Computed values

r²SCAN run on Sc4GeN3 [P63/mmc] finished: surface energy for the energetically favored orientation and termination = 1.44 J/m^2, electron work function for the energetically most favorable surface orientation and termination = 2.81 eV